- AlTa8IO25 (I-4): a calculation of effective masses (r2SCAN on HSE06's structure, without spin-orbit coupling) density-of-states mass of the electrons 4.27 mₑ, density-of-states mass of the holes 3.88 mₑ, mean hole mass 3.18 mₑ, electrons' least distance to the next band, among the states near their edge 2.40 eV, electron mass in the lightest direction 1.04 mₑ, distance from the electrons' edge to the other spin's 0.00 eV
- RhIrWO6 (P321): r2SCAN+U bulk modulus 228 GPa